Calculated properties

crystal & symmetry & case & method & surface energy γ [J/m2] \\
\hline
sulvanite Cu$_{3}$VS$_{4}$ & #215 & (100) slab & r²SCAN & 0.56 \\